DFT results

Crystal, Space group, System, Theory, Isotropic Eliashberg Tc [K], r2SCAN superconducting critical temperature from the anisotropic Eliashberg equations with any spin–orbit coupling (SOC) correction applied [K], Electron-phonon coupling constant λ, "Allen-Dynes logarithmic average frequency ωln (r2SCAN, any SOC correction included) [meV]", "Linear specific heat coefficient γel (r2SCAN, incl. any SOC correction) [mJ/(mol K²)]", "Defect-free London length λL calculated with r2SCAN, including the spin-orbit correction if any [nm]"
In3GeTe4, R-3m, spin-orbit: if heavy, "Eliashberg theory (on r2SCAN's linear response, with PBEsol's spin-orbit correction)", 6.9, 7.0, 1.21, 7.3, 20.56, 70